Computed values

* WMoTe2S2 (Pmma): r2SCAN+rVV10 largest principal value of the r2SCAN BTE lattice thermal conductivity tensor at room temperature 40.51 W m-1 K-1
* LiScBi (F-43m): r2SCAN meta-GGA rigidity modulus 28 GPa, Young's modulus 71 GPa